DFT results

| compound | space group | functional | Ga2Al2PAs3–Ga2Al2PSb3 mixing energy (Pmm2 endmembers as reference) [meV atom⁻¹] |
|---|---|---|---|
| ordered Ga0.5Al0.5P0.25Sb0.5As0.25 | #25 | WC | 24.29 |